First-principles data

HSE06 hybrid DFT predicts that Tm on Ba's site in Ba2TmNbO6 [Fm-3m] (remark: further charges may be stable; 4f levels left out) has a donor level (1+/0) above E_v of 4.11 eV and a donor ionization energy (1+/0) of 0.39 eV.